Calculated properties

O5 P1 Sb1 (space group C2/c)
functional: an optimally tuned hybrid (PBE-based)
tuned share of exact exchange at short range: 27.7 %
spread of the Wannier function that it's tuned on: 0.82 Å²